Relaxed structures from a DFT study of an O vacancy near the interface of amorphous La2O3 on amorphous SiO2

They can include metastable forms and reference structures, such as a clean host or a free molecule. Learned potentials proposed many of the starting structures, and made any amorphous part.

A reaction's end (H2La36O123Si35, charge +2), relaxed in r2SCAN:
196
Lattice="11 0 0 0 11 0 0 0 26.0342" pbc="T T T"
O 4.495 5.803 0.003
La 4.931 10.463 0.015
Si 1.302 3.899 0.141
O 5.744 8.102 0.271
O 0.915 8.215 0.357
La 1.356 0.843 0.468
O 7.418 10.862 0.569
La 8.668 2.976 0.711
O 9.977 0.463 0.792
La 10.261 6.491 0.816
O 2.706 3.395 0.858
O 0.081 3.324 1.053
O 3.057 10.428 1.065
La 2.751 6.99 1.363
O 5.957 3.273 1.607
O 8.749 5.031 2.073
La 7.257 9.014 2.411
O 5.421 10.581 2.439
O 0.753 6.031 2.592
O 9.543 8.421 2.629
O 8.637 2.09 2.833
La 6.511 5.329 2.826
O 1.339 0.879 2.932
O 4.142 5.816 2.939
La 10.079 0.035 3.262
La 2.999 3.805 3.281
O 2.602 8.25 3.383
La 3.211 10.545 3.423
La 6.405 1.551 3.481
La 10.112 3.909 3.792
O 6.425 7.538 4.026
La 0.251 7.61 4.191
O 4.004 2.064 4.265
O 7.927 10.377 4.327
O 6.757 4.007 4.58
O 1.265 3.643 4.767
O 10.269 1.747 5.004
La 4.033 7.186 4.965
O 0.334 9.915 5.001
O 10.156 5.609 5.477
La 1.449 1.48 5.592
O 3.667 4.984 5.646
O 6.355 1.389 5.862
O 3.17 10.476 5.929
La 7.445 8.558 6.001
O 1.817 7.334 6.142
La 5.313 3.428 6.261
La 8.565 1 6.378
La 1.521 5.062 6.736
O 5.33 8.098 6.901
La 1.398 9.451 7.063
La 8.869 5.464 7.412
O 1.671 2.693 7.632
O 8.939 7.797 7.617
O 7.5 10.272 7.621
La 4.948 10.552 7.643
O 8.804 2.994 7.716
O 10.598 0.189 7.87
O 6.382 4.884 8.101
O 5.13 1.952 8.442
O 10.831 5.094 8.614
O 2.846 10.176 8.68
O 2.943 5.348 8.845
La 4.925 6.721 8.981
La 10.717 2.459 9.062
La 9.32 9.663 9.093
La 7.088 2.921 9.312
La 3.225 2.879 9.419
O 5.199 9.05 9.773
H 9.626 4.853 9.857
O 8.889 1.324 10.122
O 8.798 4.566 10.314
La 1.21 5.996 10.405
O 0.138 8.421 10.475
O 1.195 3.585 10.7
La 2.959 9.823 10.851
O 2.671 1.202 11.006
O 6.259 6.506 11.135
O 3.231 7.25 11.133
O 8.539 9.752 11.392
O 4.239 3.843 11.565
O 6.727 2.643 11.724
La 6.396 8.816 11.655
La 8.478 0.962 12.224
La 7.935 5.457 12.29
O 5.055 10.661 12.331
Si 5.442 3.259 12.498
La 1.979 2.565 12.601
O 10.586 6.186 12.646
La 10.359 8.681 12.616
La 4.184 6.125 12.832
O 10.836 1.604 12.992
O 1.571 9.74 12.997
O 1.902 5.042 13.19
O 5.995 4.53 13.339
O 4.691 2.119 13.418
O 8.174 7.625 13.392
H 8.855 3.332 13.472
Si 4.854 0.506 13.672
Si 0.531 5.607 13.829
O 5.666 7.745 13.867
O 9.597 10.625 14.008
O 3.45 0.13 14.383
Si 10.602 0.809 14.407
Si 2.096 10.23 14.431
O 6.191 0.351 14.612
Si 7.098 7.776 14.621
O 10.709 4.462 14.679
Si 9.442 3.468 14.848
O 0.899 6.838 14.881
O 0.989 0.264 15.078
O 9.886 1.995 15.337
O 2.437 8.916 15.327
O 3.466 6.374 15.414
O 7.327 9.141 15.461
O 8.204 4.091 15.672
O 7.372 6.561 15.666
Si 2.167 7.386 15.739
Si 6.701 10.541 15.941
O 5.578 4.765 16.207
Si 7.166 5.143 16.387
Si 4.164 5.429 16.613
O 7.817 0.39 16.744
O 5.411 10.319 16.89
O 3.039 4.318 16.954
O 2.025 7.364 17.349
O 0.894 2.932 17.763
O 4.413 6.434 17.853
O 7.561 5.177 17.962
Si 8.25 1.167 18.092
O 9.855 1.358 18.185
O 7.525 2.614 18.176
Si 2.318 3.56 18.198
Si 3.275 7.468 18.405
Si 5.137 9.93 18.436
O 3.868 8.947 18.486
O 3.336 2.395 18.65
Si 10.704 2.587 18.818
Si 8.073 3.959 18.91
O 9.694 3.857 18.97
O 6.485 9.208 19.024
O 4.773 0.261 19.283
O 7.794 0.396 19.425
O 1.925 4.583 19.397
Si 3.7 1.335 19.817
O 2.811 6.989 19.847
Si 7.554 9.928 20.02
O 9.007 9.234 20.237
O 2.371 0.557 20.313
O 0.339 2.226 20.269
O 7.494 4.081 20.412
Si 2.47 5.576 20.548
O 4.324 2.205 21.039
Si 1.047 1.038 21.13
O 3.814 4.872 21.102
O 0.314 8.254 21.219
O 10.97 10.847 21.207
Si 10.214 9.433 21.33
O 6.761 10.071 21.413
O 1.443 5.96 21.749
Si 4.319 3.573 21.899
Si 7.367 3.841 21.999
Si 1.304 7.51 22.268
O 2.84 8.095 22.276
O 5.801 3.865 22.444
O 7.961 2.397 22.476
O 1.567 1.567 22.572
O 8.077 5.043 22.797
O 9.497 9.382 22.768
Si 6.269 10.075 22.914
O 3.389 3.401 23.223
O 4.717 9.695 23.169
Si 3.852 8.348 23.488
O 6.36 0.548 23.577
Si 2.385 2.226 23.808
O 4.917 7.187 23.831
O 0.783 7.779 23.776
O 7.138 9.035 23.797
Si 7.534 1.654 23.862
Si 8.72 8.699 23.976
O 8.946 7.122 24.111
Si 8.271 5.646 24.281
O 8.794 0.87 24.542
O 3.344 1.379 24.806
O 1.274 2.956 24.776
O 0.979 10.346 24.752
O 6.955 2.688 24.934
O 3.022 8.616 24.87
O 6.835 5.886 25.047
Si 1.323 8.824 24.962
O 9.215 4.833 25.258
Si 5.519 6.826 25.324
O 9.184 9.321 25.396
La 4.844 3.527 25.676
O 1.296 5.471 25.94
Si 8.849 10.859 25.86

A reaction's end (H2La36O123Si35, charge +2), relaxed in r2SCAN:
196
Lattice="11 0 0 0 11 0 0 0 26.0342" pbc="T T T"
O 4.523 5.771 0.001
La 4.91 10.444 0.034
Si 1.337 3.89 0.074
O 5.716 8.087 0.273
O 0.909 8.203 0.35
La 1.338 0.855 0.469
O 7.409 10.834 0.569
La 8.698 2.971 0.743
O 9.967 0.448 0.8
O 2.717 3.353 0.821
O 0.097 3.308 0.943
La 10.312 6.434 0.858
O 3.027 10.427 1.075
La 2.791 7.036 1.354
O 6.052 3.261 1.562
O 8.762 4.994 2.143
La 7.254 8.985 2.438
O 5.399 10.559 2.434
O 0.867 6.086 2.575
O 9.534 8.373 2.618
O 8.6 2.037 2.847
La 6.479 5.303 2.809
O 1.307 0.905 2.941
O 4.123 5.772 2.921
La 10.05 0.03 3.269
La 2.8 3.846 3.263
La 6.352 1.536 3.432
O 2.665 8.28 3.384
La 3.174 10.576 3.438
O 6.422 7.497 4.033
O 4.024 2.183 4.146
La 9.759 3.91 4.089
La 0.233 7.595 4.189
O 7.914 10.302 4.369
O 6.946 3.991 4.572
O 1.077 3.669 4.794
La 4.035 7.171 4.943
O 10.169 1.691 5.039
O 0.331 9.887 4.954
La 1.351 1.503 5.618
O 3.639 4.96 5.615
O 10.068 5.726 5.609
O 6.256 1.347 5.816
O 3.089 10.617 5.944
La 7.455 8.519 6.035
O 1.831 7.363 6.113
La 5.336 3.456 6.198
La 8.458 0.997 6.402
La 1.476 5.1 6.704
O 5.309 8.148 6.875
La 1.355 9.459 7.04
O 1.647 2.72 7.635
O 7.447 10.283 7.645
La 4.911 10.594 7.614
O 8.746 3.026 7.681
La 8.863 5.553 7.719
O 10.582 0.232 7.842
O 8.934 7.884 7.757
O 6.274 4.935 8.084
O 5.099 2.001 8.386
O 10.945 5.09 8.558
O 2.829 10.032 8.659
O 2.925 5.393 8.862
La 10.688 2.575 9.03
La 4.871 6.772 8.952
La 9.31 9.76 9.125
La 7.062 2.992 9.328
La 3.227 2.954 9.366
O 5.177 9.101 9.801
O 8.927 1.371 10.15
O 8.516 4.707 10.178
La 1.142 6.001 10.369
O 0.099 8.475 10.538
O 1.195 3.618 10.725
La 2.912 9.812 10.842
O 2.659 1.21 10.924
O 6.121 6.575 11.138
O 3.138 7.281 11.182
O 8.531 9.817 11.446
O 4.266 3.817 11.571
H 9.493 3.589 11.676
La 6.362 8.869 11.655
O 6.739 2.594 11.767
La 7.917 5.479 12.106
La 8.504 0.986 12.235
H 9.766 3.412 12.364
O 4.961 10.642 12.389
Si 5.464 3.25 12.523
La 2.05 2.543 12.553
La 10.35 8.698 12.644
O 10.631 6.175 12.698
La 4.205 6.135 12.785
O 1.545 9.841 13.053
O 10.874 1.702 13.161
O 6.028 4.53 13.337
O 1.942 4.981 13.296
O 8.186 7.645 13.361
O 4.699 2.125 13.455
Si 4.837 0.511 13.718
Si 0.599 5.634 13.857
O 5.67 7.75 13.879
O 9.595 10.678 14.075
O 3.439 0.191 14.476
Si 10.64 0.804 14.49
Si 2.104 10.264 14.492
O 6.201 0.335 14.621
Si 7.118 7.771 14.585
O 10.734 4.498 14.78
O 0.928 6.849 14.923
O 0.983 0.242 15.213
O 2.478 8.926 15.338
Si 9.668 3.533 15.38
O 3.499 6.388 15.422
O 9.907 1.995 15.49
O 7.367 9.12 15.454
O 8.214 4.067 15.65
O 7.405 6.548 15.641
Si 2.212 7.402 15.756
Si 6.717 10.506 15.935
O 5.584 4.75 16.206
Si 7.147 5.165 16.38
Si 4.166 5.425 16.607
O 7.816 0.359 16.768
O 3.034 4.316 16.934
O 5.419 10.258 16.866
O 2.057 7.364 17.362
O 0.897 2.912 17.724
O 7.598 5.157 17.934
O 4.431 6.402 17.865
Si 8.251 1.132 18.115
O 9.863 1.322 18.202
O 7.553 2.599 18.159
Si 2.324 3.553 18.181
Si 3.301 7.445 18.425
Si 5.162 9.905 18.421
O 3.9 8.919 18.518
O 3.341 2.39 18.625
Si 10.729 2.55 18.813
O 9.73 3.843 18.868
Si 8.103 3.941 18.896
O 6.52 9.201 19.004
O 4.799 0.258 19.23
O 1.907 4.57 19.375
O 7.796 0.396 19.461
Si 3.723 1.319 19.781
O 2.822 6.957 19.855
Si 7.563 9.912 20.033
O 9.02 9.226 20.234
O 2.392 0.538 20.264
O 0.369 2.212 20.256
O 7.584 4.071 20.404
Si 2.464 5.544 20.547
O 4.365 2.177 20.998
Si 1.082 1.008 21.11
O 3.804 4.821 21.075
O 0.315 8.231 21.215
O 10.997 10.828 21.176
Si 10.227 9.421 21.33
O 6.745 10.03 21.409
O 1.443 5.939 21.747
Si 4.357 3.539 21.87
Si 7.417 3.823 21.997
Si 1.306 7.493 22.27
O 2.841 8.081 22.271
O 5.841 3.865 22.376
O 1.625 1.529 22.539
O 7.994 2.371 22.46
O 8.118 5.017 22.802
O 9.504 9.401 22.763
Si 6.271 10.063 22.92
O 3.459 3.342 23.204
O 4.718 9.685 23.17
Si 3.848 8.342 23.49
O 6.373 0.546 23.555
Si 2.436 2.183 23.787
O 4.905 7.175 23.83
O 0.782 7.774 23.771
O 7.147 9.026 23.794
Si 7.555 1.642 23.857
Si 8.732 8.696 23.969
O 8.969 7.119 24.058
Si 8.294 5.653 24.28
O 8.799 0.844 24.542
O 1.323 2.954 24.706
O 0.968 10.344 24.745
O 3.367 1.33 24.797
O 6.986 2.698 24.907
O 3.014 8.619 24.866
O 6.854 5.909 25.022
Si 1.312 8.822 24.961
O 9.221 4.853 25.282
Si 5.522 6.813 25.317
O 9.189 9.307 25.393
La 4.867 3.5 25.688
O 1.351 5.466 25.91
Si 8.842 10.839 25.867

A reaction's end (H2La36O123Si35, charge +2), relaxed in HSE06:
196
Lattice="11 0 0 0 11 0 0 0 26.0342" pbc="T T T"
O 4.497 5.79 0.033
Si 1.266 3.904 0.141
La 4.933 10.43 0.091
O 5.699 8.101 0.312
O 0.895 8.201 0.369
La 1.33 0.854 0.463
O 7.397 10.815 0.63
O 9.95 0.46 0.828
La 8.694 2.996 0.754
O 2.649 3.403 0.892
La 10.222 6.511 0.889
O 0.04 3.277 0.995
O 3.041 10.471 1.081
La 2.707 6.974 1.378
O 5.761 3.263 1.673
O 8.705 4.997 2.129
La 7.24 9.023 2.52
O 5.378 10.571 2.489
O 0.706 6.055 2.631
O 9.527 8.373 2.648
La 6.416 5.34 2.8
O 1.246 0.82 2.894
O 8.532 2.06 2.854
O 4.087 5.853 2.958
La 10.041 0.063 3.26
La 2.965 3.845 3.311
O 2.543 8.243 3.374
La 3.14 10.521 3.422
La 6.305 1.611 3.464
La 9.964 3.964 3.951
O 6.397 7.505 4.048
La 0.23 7.609 4.216
O 3.75 2.014 4.359
O 7.964 10.255 4.431
O 6.562 3.953 4.482
O 1.179 3.677 4.731
O 10.209 1.755 4.983
La 3.993 7.242 4.982
O 0.406 9.954 5.018
La 1.401 1.533 5.505
O 3.644 5.01 5.631
O 10.064 5.634 5.584
O 6.301 1.403 5.806
O 3.336 10.121 5.887
La 7.476 8.42 6.054
O 1.767 7.367 6.173
La 8.479 0.967 6.337
La 5.267 3.45 6.291
La 1.525 5.053 6.742
O 5.372 8.008 6.927
La 1.435 9.511 6.986
O 1.597 2.623 7.556
O 7.451 10.223 7.58
La 4.985 10.467 7.588
O 8.742 2.95 7.693
La 8.925 5.472 7.746
O 10.52 0.241 7.838
O 8.934 7.799 7.768
O 6.353 4.87 8.024
O 5.129 1.913 8.401
O 10.993 4.943 8.598
O 2.777 10.754 8.627
O 2.932 5.389 8.762
La 4.888 6.584 8.9
La 10.611 2.457 8.993
La 9.31 9.73 9.068
La 3.068 2.095 9.302
La 7.054 2.957 9.328
O 4.904 9.034 9.727
O 8.804 1.289 10.171
O 8.547 4.645 10.157
La 1.348 5.59 10.396
O 0.258 8.829 10.422
O 1.315 3.268 10.712
La 2.587 9.59 10.662
O 6.115 6.484 11.07
O 3.105 7.164 11.182
O 2.831 0.87 11.279
O 8.431 9.619 11.315
La 6.255 8.748 11.515
O 4.204 3.76 11.625
O 6.76 2.723 11.751
La 7.934 5.405 12.06
La 8.169 0.768 12.172
Si 5.474 3.303 12.53
La 10.332 8.652 12.52
O 5.83 10.919 12.455
La 2.326 2.488 12.641
O 10.678 6.206 12.587
H 10.519 2.642 12.74
O 10.883 1.759 12.842
La 4.183 6.128 12.832
O 1.56 9.597 12.946
O 1.907 4.948 13.223
O 5.991 4.597 13.33
O 8.182 7.587 13.333
H 8.889 3.375 13.45
O 4.783 2.152 13.505
Si 5.092 0.556 13.723
Si 0.572 5.634 13.808
O 5.664 7.788 13.788
O 9.739 10.718 13.85
O 3.638 10.93 14.081
Si 10.671 0.906 14.31
Si 2.19 10.214 14.268
Si 7.104 7.785 14.536
O 1.183 0.471 14.748
O 10.674 4.56 14.684
O 0.953 6.875 14.841
O 6.18 0.524 14.919
Si 9.428 3.561 14.85
O 9.966 2.068 15.231
O 2.402 9.013 15.337
O 7.344 9.191 15.329
O 3.481 6.452 15.43
O 8.177 4.118 15.671
O 7.335 6.618 15.664
Si 2.179 7.463 15.73
Si 6.741 10.499 16.042
O 5.561 4.823 16.229
Si 7.15 5.198 16.387
Si 4.151 5.491 16.63
O 7.891 0.272 16.869
O 3.027 4.375 16.961
O 5.473 10.156 16.972
O 2.023 7.454 17.336
O 0.908 2.941 17.761
O 4.382 6.482 17.88
O 7.562 5.17 17.959
Si 8.287 1.149 18.162
O 9.889 1.366 18.201
O 7.559 2.596 18.19
Si 2.327 3.581 18.195
Si 3.239 7.506 18.433
Si 5.149 9.906 18.53
O 3.352 2.413 18.611
O 3.854 8.965 18.608
Si 10.724 2.607 18.827
O 9.71 3.873 18.948
Si 8.088 3.958 18.912
O 6.485 9.215 19.163
O 4.787 0.294 19.276
O 1.92 4.566 19.415
O 7.835 0.42 19.513
Si 3.71 1.371 19.798
O 2.723 6.992 19.84
Si 7.569 9.96 20.115
O 2.381 0.602 20.301
O 0.34 2.244 20.28
O 9.01 9.243 20.301
O 7.548 4.068 20.428
Si 2.438 5.581 20.559
O 4.328 2.258 21.003
Si 1.058 1.057 21.133
O 3.8 4.913 21.104
O 10.996 10.857 21.212
O 0.317 8.267 21.251
Si 10.23 9.452 21.373
O 6.782 10.162 21.497
O 1.419 5.96 21.765
Si 4.321 3.61 21.884
Si 7.375 3.85 22.019
Si 1.302 7.509 22.291
O 2.842 8.079 22.296
O 5.802 3.907 22.411
O 7.919 2.403 22.541
O 1.574 1.582 22.574
O 8.081 5.042 22.831
O 9.514 9.425 22.809
Si 6.255 10.106 22.981
O 3.399 3.413 23.204
O 4.708 9.693 23.193
Si 3.841 8.351 23.515
O 6.315 0.566 23.674
Si 2.384 2.259 23.804
O 0.785 7.779 23.794
O 7.139 9.059 23.829
Si 7.489 1.679 23.936
O 4.898 7.192 23.867
Si 8.721 8.721 23.996
O 8.942 7.144 24.09
Si 8.265 5.678 24.304
O 8.745 0.889 24.612
O 3.323 1.427 24.821
O 1.278 3.01 24.75
O 0.968 10.339 24.779
O 3.006 8.621 24.89
O 6.925 2.717 25.009
Si 1.31 8.82 24.984
O 6.837 5.939 25.067
O 9.19 4.882 25.309
Si 5.501 6.831 25.356
O 9.176 9.332 25.419
La 4.772 3.505 25.712
Si 8.815 10.852 25.908
O 1.251 5.479 25.994

A reaction's end (H2La36O123Si35, charge +2), relaxed in HSE06 under constraints:
196
Lattice="11 0 0 0 11 0 0 0 26.0342" pbc="T T T"
O 4.498 5.772 0.012
Si 1.289 3.883 0.116
La 4.911 10.428 0.075
O 5.679 8.092 0.301
O 0.896 8.183 0.354
La 1.315 0.843 0.466
O 7.389 10.798 0.607
O 9.94 0.446 0.832
La 8.687 2.981 0.77
O 0.049 3.259 0.949
O 2.663 3.369 0.879
La 10.26 6.467 0.896
O 3.022 10.447 1.075
La 2.737 6.997 1.368
O 5.865 3.262 1.655
O 8.728 4.973 2.157
La 7.233 9.013 2.504
O 5.373 10.578 2.471
O 0.783 6.076 2.609
O 9.516 8.361 2.646
La 6.436 5.321 2.827
O 1.234 0.818 2.9
O 8.527 2.031 2.865
O 4.1 5.824 2.942
La 10.026 0.042 3.27
La 2.872 3.873 3.302
O 2.586 8.254 3.37
La 3.135 10.537 3.416
La 6.293 1.588 3.464
La 9.837 3.929 4.048
O 6.394 7.498 4.041
La 0.225 7.597 4.211
O 3.778 2.074 4.298
O 7.934 10.253 4.42
O 6.703 3.955 4.531
O 1.101 3.677 4.746
O 10.18 1.72 5.007
La 3.992 7.223 4.964
O 0.373 9.92 5.01
La 1.375 1.535 5.52
O 3.626 4.993 5.604
O 10.035 5.678 5.594
O 6.248 1.365 5.81
O 3.276 10.233 5.877
La 7.463 8.435 6.049
O 1.768 7.379 6.144
La 5.272 3.46 6.27
La 8.445 0.974 6.358
La 1.499 5.071 6.734
O 5.339 8.053 6.9
La 1.422 9.519 6.982
O 1.586 2.64 7.552
O 7.439 10.232 7.582
La 4.971 10.514 7.555
O 8.714 2.977 7.67
La 8.887 5.497 7.746
O 10.529 0.242 7.823
O 8.903 7.817 7.779
O 6.316 4.896 8.017
O 5.121 1.945 8.379
O 10.966 4.969 8.579
O 2.775 10.755 8.623
O 2.889 5.492 8.726
La 4.866 6.637 8.895
La 10.599 2.493 8.988
La 9.312 9.743 9.067
La 3.058 2.097 9.308
La 7.03 2.977 9.33
O 4.909 9.063 9.733
O 8.794 1.295 10.114
O 8.52 4.681 10.138
La 1.327 5.644 10.362
O 0.255 8.807 10.434
O 1.326 3.32 10.629
La 2.575 9.605 10.664
O 6.1 6.532 11.062
O 3.1 7.171 11.163
O 2.757 0.875 11.262
O 8.455 9.644 11.317
La 6.256 8.813 11.514
O 4.2 3.786 11.604
O 6.747 2.711 11.748
La 7.901 5.475 12.023
La 8.26 0.808 12.157
Si 5.451 3.299 12.516
La 10.334 8.679 12.546
O 5.879 10.961 12.461
La 2.146 2.507 12.608
O 10.628 6.19 12.675
La 4.189 6.124 12.794
O 10.843 1.891 12.98
O 1.577 9.567 12.966
H 9.405 3.113 13.081
H 8.666 3.3 13.223
O 1.911 4.976 13.227
O 6.006 4.59 13.315
O 8.181 7.627 13.324
O 4.747 2.163 13.498
Si 5.104 0.582 13.716
Si 0.599 5.659 13.836
O 5.666 7.777 13.79
O 9.759 10.718 13.884
O 3.682 10.883 14.06
Si 10.732 0.92 14.257
Si 2.222 10.204 14.276
Si 7.106 7.796 14.525
O 1.222 0.442 14.779
O 10.762 4.555 14.804
O 6.187 0.552 14.928
O 0.977 6.879 14.88
Si 9.687 3.548 15.313
O 7.332 9.187 15.345
O 10.004 2.011 15.381
O 3.512 6.432 15.432
O 2.454 9.003 15.351
O 7.379 6.597 15.632
O 8.261 4.103 15.685
Si 2.224 7.461 15.743
Si 6.733 10.509 16.037
O 5.602 4.802 16.23
Si 7.175 5.207 16.387
Si 4.18 5.469 16.624
O 7.881 0.261 16.893
O 3.057 4.35 16.955
O 5.457 10.158 16.956
O 2.065 7.431 17.348
O 0.915 2.932 17.742
O 7.612 5.167 17.947
O 4.42 6.45 17.881
Si 8.293 1.131 18.18
O 9.898 1.346 18.225
O 7.588 2.596 18.184
Si 2.345 3.565 18.187
Si 3.28 7.477 18.442
Si 5.169 9.894 18.515
O 3.355 2.39 18.611
O 3.892 8.934 18.622
Si 10.751 2.581 18.836
O 9.747 3.865 18.9
Si 8.121 3.951 18.912
O 6.523 9.214 19.121
O 4.807 0.277 19.269
O 1.924 4.554 19.398
O 7.839 0.428 19.542
Si 3.725 1.344 19.793
O 2.762 6.961 19.846
Si 7.583 9.948 20.107
O 2.396 0.571 20.288
O 0.375 2.234 20.282
O 9.03 9.242 20.282
O 7.606 4.069 20.427
Si 2.447 5.555 20.558
O 4.348 2.227 20.997
Si 1.086 1.032 21.135
O 3.795 4.869 21.104
O 0.327 8.255 21.236
O 0.009 10.847 21.21
Si 10.242 9.44 21.365
O 6.777 10.104 21.481
O 1.423 5.946 21.754
Si 4.346 3.577 21.881
Si 7.409 3.84 22.018
Si 1.309 7.497 22.28
O 2.847 8.07 22.284
O 5.832 3.897 22.374
O 7.951 2.391 22.528
O 1.618 1.551 22.567
O 8.104 5.031 22.834
O 9.516 9.409 22.795
Si 6.264 10.085 22.972
O 3.452 3.367 23.215
O 4.715 9.684 23.19
Si 3.844 8.342 23.505
O 6.336 0.556 23.637
Si 2.425 2.219 23.807
O 0.788 7.77 23.779
O 7.147 9.043 23.826
Si 7.508 1.665 23.922
O 4.898 7.18 23.852
Si 8.73 8.709 23.991
O 8.957 7.133 24.082
Si 8.275 5.672 24.309
O 8.757 0.873 24.602
O 1.313 2.985 24.728
O 3.35 1.381 24.829
O 0.964 10.33 24.77
O 3.005 8.615 24.876
O 6.937 2.707 24.985
Si 1.308 8.811 24.974
O 6.842 5.939 25.055
O 9.188 4.875 25.322
Si 5.499 6.821 25.343
O 9.186 9.322 25.41
La 4.799 3.495 25.731
Si 8.814 10.839 25.901
O 1.283 5.459 25.975
